Calculated properties

HSE06 hybrid DFT gives DyLiSe₂ (R3̄m) a density of electronic states g(E) within roughly 0.4 eV on either side of the Fermi level of 0.539 states/eV per atom, a spin polarization near the Fermi level of -98.50 % and a maximum spin magnetic moment on a single atom of 4.884 Bohr magnetons.